DFT results

TASK predicts that InGa4As2Sb3 (Imm2) (+2% biaxial strain in the (001) plane) has a computed direct band gap of 0.478 eV.
PBEsol gives orthorhombic Al3As2GaP2 (Pmm2, orthorhombic) a polycrystalline transverse sound velocity of 3.538 km s⁻¹ and a Debye temperature from elastic wave velocities of 420.8 K.
vdW-DF-C09 predicts that cubic AgMo6Pt (Pm-3, cubic) (remark: doubtful: it includes the strain energy of another functional's geometry) has a formation energy per atom of 0.13 eV atom⁻¹.
PBEsol predicts that monoclinic Br3FHNa5 (Cm, monoclinic) has a low-frequency dielectric constant of 11.6.
rVV10 predicts that Ca2MnO2Cl2 (I4/mmm) has an electronic density of states near the Fermi level (within about 0.2 eV) of 0.346 states/eV per atom, a spin polarisation of the electronic states near the Fermi level of -51.93 % and a maximum atom-resolved spin moment of 3.050 μ_B.
optB88-vdW gives Zn2ScPd3 (P4/mmm) an electronic density of states near the Fermi level (within about 0.2 eV) of 0.312 states/eV per atom.
optB86b-vdW predicts that trigonal B2F2O3Pb (P31m, trigonal) has an average electron effective mass of 0.99 m_e.
PBEsol gives Mg2CdS2Se (Cmc21) a formation energy per atom of -1.12 eV atom⁻¹.
mBEEF gives trigonal I3K2Rb (P-3m1, trigonal) an average electron effective mass of 0.38 m_e.
AM05+U gives monoclinic Na2HfO3 (sodium hafnate) (C2/c, monoclinic) an average electron effective mass of 0.51 m_e.
LDA (VWN) predicts that tetragonal Al3Ga2Ta (P-4m2, tetragonal) (in the HfGa2Al3 lattice) has an electronic density of states near the Fermi level (within about 0.2 eV) of 0.425 states/eV per atom.
HISS predicts that Lu3Sb2S (P-3m1) (on the lattice of Sc3Sb2S) has an electronic density of states near the Fermi level (within about 0.2 eV) of 0.202 states/eV per atom.